We ran HISS on fluorine substituting for oxygen in amorphous InGaZnO$_{4}$ with a low density of 5.53 g/cm³ (O site, original bond lengths Ga–O 1.83 Å, Zn–O 1.98 and 2.49 Å, In–O 2.16 Å, E$_{F}$ at the CBM, referenced to ½F$_{2}$ and ½O$_{2}$) (remark: a learned potential made the glass; not checked against measurements; one site in one model) and found that its E^f (q = +1) is -0.22 eV.
When t-ZrO$_{2}$:Al (P42/nmc) with 6.25% Al on the cation sublattice and 1.56% charge-compensating V_O on the O sublattice (epitaxially strained to the (001) plane of the polar phase at -2% biaxial strain, in its own lowest-energy orientation, single Zr$_{30}$Al$_{2}$O$_{63}$ SQS) is calculated with HSE06 on r2SCAN+rVV10 geometries (remark: the same calculation in r2SCAN+rVV10 missed its lab check), the ΔE relative to the polar Pca2_1 film is -5.2 meV per formula unit.
When the reaction CH3C(CH2)CH3* → CH3C(CH2)CH2* + H* on Al-terminated RuAl(100) precovered with 1.9 tmm per nm² (1.07 nm² cell, tmm: trimethylenemethane) is calculated with r2SCAN+rVV10//rev-vdW-DF2 (remark: not checked against measurements), the energy of reaction with all species adsorbed separately is -0.34 eV.
When SiI$_{2}$CH$_{3}$ on Si-terminated tetragonal MoSi$_{2}$(112) is calculated with optB88-vdW//rev-vdW-DF2 (remark: the same calculation in rev-vdW-DF2 missed its lab check), the formation energy relative to CH$_{4}$(g), SiH$_{4}$(g), HI(g) and H$_{2}$(g) is -2.74 eV.
When an O atom (bonded to 1 In, 1 Ga and 2 Zn at 1.95 to 2.13 Å) in a-InGaZnO (In:Ga:Zn = 3:1:1) (defect-free quenched configuration #1) is calculated with LAK on r2SCAN geometries (remark: such values missed their lab check; a learned potential made the glass), the ¹⁷O quadrupolar coupling constant C_Q is 1.93 MHz.
We ran transition-state theory on r2SCAN+rVV10 (no better than guessing on published processes) on the initial uptake of tetrakis(tert-butoxo)hafnium after the inhibitor (dimethylamino)trimethylsilane (100 Pa; a full layer wherever it stays) on clean Cu(111) compared with amorphous HfO$_{2}$ with an OH density of 6.7 nm⁻² (precursor partial pressure 10 Pa) (remark: this method missed its lab check on sticking probabilities; first steps on ideal surfaces, not a film's selectivity; one patch of a glass that a learned potential made; this approach missed its lab check on selectivity; uptake on HfO2 is rough) and found that its orders of magnitude by which uptake on Cu(111) is faster than on HfO$_{2}$ at 150 °C is 17.8 and its orders of magnitude by which uptake on Cu(111) is faster than on HfO$_{2}$ at 250 °C is 15.8.
When the reaction MoO2Cl* + H2 → MoHOCl(OH)* on amorphous Ta2O5 with 4.7 OH per nm², carrying the product of O-H* + MoO2Cl2 → O-MoO2Cl* + HCl (1.27 nm² cell, gas at 10 Pa) is calculated with transition-state theory on HSE06-D3(BJ)//r2SCAN+rVV10 (remark: not checked against measurements; one patch of a glass that a learned potential made; the adsorbed and transition states count from slightly different forms of the surface; the precursor's own reaction is doubtful; the product can fall back, so it assumes a further step that takes 1 s; the reference surface relaxed to a lower form; the slab has a lower form; with estimated vibrations), the lg(r$_{net}$ / s⁻¹) per site, competing pathways excluded, T = 150 °C is -15.2, the lg(r$_{net}$ / s⁻¹) per site, competing pathways excluded, T = 250 °C is -13.7, the lg(r$_{net}$ / s⁻¹) per site, competing pathways excluded, T = 350 °C is -13.3 and the lg(r$_{net}$ / s⁻¹) per site, competing pathways excluded, T = 450 °C is -13.1.
When free-standing monolayer 2H-WSe2 is calculated with G0W0 from r2SCAN, the calculated E$_{gap}$ is 2.35 eV.
When the gas-phase dissociative ionization e⁻ + SiHMe2 → SiMe2⁺ + H + 2 e⁻ is calculated with PBE0-D3(BJ)//ωB97X-D3(BJ) (remark: not checked against measurements), the thermochemical threshold E$_{th}$(0 K) is 10.45 eV.
We ran harmonic transition-state theory on rev-vdW-DF2 on the reaction Mo(N(CH3)2)4* → Mo(N(CH3)2)3* + N(CH3)2* on Mo(110) precovered with 9.1 NH per nm² (1.75 nm² cell) (remark: this method missed its lab check on clean surfaces' barriers; the barrier may be too high, as the path starts above the reactants' lowest state; the layer rearranges into a higher form than its reference, and a lower one may exist; may be too fast, as any rise to the separated fragments isn't counted) and found that its base-10 logarithm of the reaction probability per incident gas molecule at 300 °C, if not blocked by the layer is -6.0.
We ran collision-limit rate theory on CCSD(T)//ωB97X-D3(BJ) on the gas-phase ligand exchange Ni(CH2CHCH2)Cp + BH3 → NiHCp + BH2CH2CHCH2 (remark: not checked against measurements; no saddle was found, and the real rate may be far lower; a large T1 diagnostic; needs a change of spin, so may be far slower) and found that its log10 of the upper limit to the high-pressure rate constant (cm³ molecule⁻¹ s⁻¹) for the triplet pathway at 100 °C is -27.1, its log10 of the upper limit to the high-pressure rate constant (cm³ molecule⁻¹ s⁻¹) for the triplet pathway at 200 °C is -22.6, its log10 of the upper limit to the high-pressure rate constant (cm³ molecule⁻¹ s⁻¹) for the triplet pathway at 300 °C is -19.7 and its log10 of the upper limit to the high-pressure rate constant (cm³ molecule⁻¹ s⁻¹) for the triplet pathway at 400 °C is -17.6.
When a short-circuited Ag(001)/KNbO$_{3}$(001)/Ag(001) capacitor with a tetragonal P4mm film (17 cation planes thick, ending in NbO2, fcc Ag strained to fit the film, abrupt single-domain model, polarity named as it started) is calculated with PBEsol on r2SCAN+rVV10 geometries (remark: the same calculation in HSE06 missed its lab check; the film lost most of its polarization as it relaxed; sensitive to the k-mesh; carriers spilled into the film in r2SCAN+rVV10, so barriers and fields reflect a pinned band edge, not the interface; rough, as the potential in the film isn't linear), the n-type Schottky barrier with polarisation pointing away from the interface is -0.50 eV, the electron injection barrier at the electrode to which the polarization points is -0.46 eV, the hole barrier Φ$_{h}$ at the interface with negative bound polarization charge is 2.01 eV and the Schottky barrier for holes Φ$_{Bp}$ (P toward the contact) is 1.97 eV.
We ran transition-state theory on optB88-vdW//r2SCAN+rVV10 on the reaction HfI4 → HfI3* + I* at a full inhibitor layer of butanethiol (bound by BuSH → C4H9S* + ½ H2; 5.7 per nm²), less one molecule per cell, on bare Ru(0001) (1.57 nm² cell, gas at 10 Pa) (remark: not checked against measurements; from a constrained structure, not a true saddle; the top may be a constrained point on the way into the layer; with estimated vibrations) and found that its log10[k(250 °C)/s⁻¹] for the adsorbed precursor state reacting is -20.5.
We ran transition-state theory on RPBE//r2SCAN+rVV10 on the etch step (*N)2(*NH)SiF + HF(g) → (*N)2SiF2···*NH2 (HF adding across the Si-N back bond (to *NH)) on β-Si$_{3}$N$_{4}$(0001) surface with 6.0 F atoms and 6.0 NH groups per nm² (A$_{cell}$ = 1.50 nm²) (remark: r2SCAN+rVV10 missed its lab check on barriers) and found that its log₁₀[r(1 Torr, 25 °C)/s⁻¹] for reaction from the gas phase (r per free site) is -22.8, its log₁₀[r(1 Torr, 250 °C)/s⁻¹] for reaction from the gas phase (r per free site) is -12.1 and its log₁₀[r(1 Torr, 600 °C)/s⁻¹] for reaction from the gas phase (r per free site) is -6.3.
When the loss of Br⁻ from FeOBr$_{2}$ on gas-phase electron attachment to leave neutral FeOBr is calculated with PBE0-D3(BJ)//ωB97X-D3(BJ) (remark: not checked against measurements; the double hybrid and the other functionals disagree), the thermochemical threshold E$_{th}$(0 K) is -1.47 eV.
When one V atom on free-standing monolayer 1H-MoS2 with one S vacancy in the upper face is calculated with HSE06+rVV10 on r2SCAN+rVV10 geometries (remark: not checked against measurements), the energy barrier for penetration through the sheet from above, measured from the landing site is 3.72 eV and the E$_{a}$ for penetration of the sheet from below, from the landing site is 2.30 eV.
We ran DFT-PBEsol on HfO$_{2}$:Al,P (6.25 and 6.25 cat%, respectively) in the monoclinic P21/c phase (cell and ions relaxed to zero stress, single Hf$_{28}$Al$_{2}$P$_{2}$O$_{64}$ SQS cell) and found that its tr(ε^S)/3 (static, relative) is 17.4, its lowest principal static dielectric constant at constant strain is 14.9, its intermediate principal static dielectric constant at constant strain is 17.2 and its largest principal low-frequency dielectric constant, clamped (fixed strain) is 20.0.
When an N atom (bonded to 3 Al at 1.77 to 1.82 Å; 0.2 Å from the defect's centre; 1.0 Å into the amorphous Al2O3 from the interface at the N face (000-1) of Al0.25Ga0.75N) at an O vacancy (charge 0; 1.1 Å into the amorphous Al2O3 from the interface at the N face (000-1) of Al0.25Ga0.75N) in a stack of Al2O3 on Al0.25Ga0.75N(0001) is calculated with PBEsol ΔSCF on HSE06 geometries (remark: atoms' shifts narrowly missed their lab check; one small model of the interface; the glass has partly ordered; atoms move off their sites), the N 1s core-level shift relative to the same atom in the defect-free structure is -1.31 eV, the N 1s binding-energy shift excluding final-state screening, vs. the same atom with no defect is -1.75 eV and the final-state component of the N 1s CLS vs. the same atom in the defect-free cell is 0.44 eV.
We ran r2SCAN+rVV10 on a surface Cu atom (bonded to 9 Cu, and to Ge of the adsorbate; 0.1 Å below the adsorbate-free surface's top heavy atom) beside reacted GeBr4 (split into Br2Ge (on Cu) and 2 × Br (on Cu)) on clean Cu(111) (adsorbed at a surface density of 1.14 × 10¹⁴ per cm²) (remark: other products may be lower) and found that its minimum Cu–Cu bond length is 2.45 Å, its d$_{max}$(Cu–Cu) is 2.52 Å and its length of the Cu-Ge bond to the adsorbed species is 2.37 Å.
When a free-standing ZrO$_{2}$ slab (parent phase: polar orthorhombic Pca21, orientation: (111), cation layers: 5) (polar c axis, coverage of 2 H$_{2}$O per 46 Å² on each face) is calculated with r2SCAN+rVV10 (remark: not checked against measurements; it may have no barrier to the lower form; only metastable), the average bond length of OH coordinated to 2 cations on the negatively polarized surface is 2.14 Å and the average Bader charge of OH coordinated to 2 cations on the negatively polarized surface is -0.69 e.
When the gas-phase reaction Co(MeCp)(cod) + H2 → CoH(cod) + MeCpH (cod: 1,5-cyclooctadiene) is calculated with ωB97M(2)//PBE0-D3(BJ) (remark: not checked against measurements; the saddle lies below the separated products; far from the other functionals; the products need a change of spin; oxidative addition wasn't searched), the enthalpy of activation at 298 K (one step, relative to separated reactants) is 317.8 kJ mol⁻¹.
When interstitial H in non-crystalline In-Zn oxide of metal ratio In:Zn = 1:2 (156-atom cell, configuration 7, Fermi energy at the conduction band edge, ½H$_{2}$ reference) is calculated with HSE06 (relaxed in HSE06) (remark: a learned potential made the glass; not checked against measurements; includes a lasting rearrangement of the glass), the formation energy of the charge -1 defect at its most stable site as an OH group with two electrons trapped alongside is 0.04 eV.
We ran r2SCAN on r2SCAN+rVV10 geometries on a free-standing (010) film of 6 cation layers cut from antipolar orthorhombic (Pbca) HfO2 (indexed on a 10.0 × 5.2 × 5.0 Å cell, bare) (remark: not checked against measurements) and found that its surface energy γ (mean of both faces) is 1.95 J m⁻², its energy difference E − E$_{m}$ (m: bulk monoclinic P21/c phase) is 554.8 meV per cation, its energy of the parent bulk crystal relative to the bulk monoclinic (P21/c) phase is 44.1 meV per cation and its abs. face-to-face vacuum-level offset is 0.00 eV.
We ran r2SCAN+rVV10 on t-phase (P42/nmc) Hf$_{0.5}$Zr$_{0.5}$O$_{2}$ with Ga and Sc dopants on 6.25% and 6.25% of the cation sites and compensating vacancies on 3.12% of the O sublattice (cell and ions relaxed to zero stress, single Hf$_{14}$Zr$_{14}$Ga$_{2}$Sc$_{2}$O$_{62}$ SQS cell) and found that its crystal density is 7.931 g/cm³ and its effective phonon frequency of the polar modes is 256 1/cm.